First-principles data

sodium zinc arsenate (NaZnAsO₄) (space group I-4) by PBEsol -> effective mass of electrons 0.43 m₀
Fr₂NaGaClF₅ (space group I4mm) by r2SCAN -> effective mass of electrons 0.44 m₀
Li₄AgI₅ (space group R3m) by r2SCAN -> effective mass of electrons 0.38 m₀
Cs₂KCo₃Se₆ (space group C2/m) by HLE17 (remark: doubtful) -> effective mass of electrons 0.49 m₀
FrBiF₆ (space group R-3) by r2SCAN -> effective mass of electrons 1.10 m₀
ZnAg₂SiS₄ (space group Pmn2₁) by LDA+U -> effective mass of electrons 0.19 m₀
MgZn₂Hg₃Se₄Te₂ (space group Cm) by PBEsol (remark: doubtful: the gap is so narrow that the bands may be inverted) -> effective mass of electrons 0.04 m₀
PtClBr3 (space group Cc) by PBEsol -> effective mass of electrons 1.90 m₀
Rb₄H₃I (space group Pm-3m) by PBEsol -> effective mass of electrons 0.52 m₀
BaRaSe₂ (space group P4/mmm), 1:1 superlattice by PBEsol (remark: doubtful) -> effective mass of electrons 0.41 m₀
ordered Mg₀.₅Zn₀.₂₅Cd₀.₂₅S (space group I-4) by EV93 -> effective mass of electrons 0.28 m₀
Lu₃Cu₂AgO₆ (space group C2/m) by PBEsol -> effective mass of electrons 0.61 m₀
half-Heusler TiNiSi by LDA -> effective mass of electrons 0.85 m₀
Bi₂GaO₄F (space group C2/m) by r2SCAN -> effective mass of electrons 0.47 m₀
Au2HgCl2Br2 (space group C2) by MVS -> effective mass of electrons 0.44 m₀
Na₂CdSnSe₄ (space group I-4) by r2SCAN -> effective mass of electrons 0.26 m₀